First-principles data

* Rb2CuBr3Cl (space group Immm): r2SCAN+U+rVV10 nearest neighbours (Cu–Cl) 2.50 Å, nearest neighbours (Cu–Br) 2.53 Å, nearest neighbours (Rb–Br) 3.37 Å
* RuAl5 (space group P-62m): r2SCAN meta-GGA mean interband ε2 from 800 to 2500 nm 15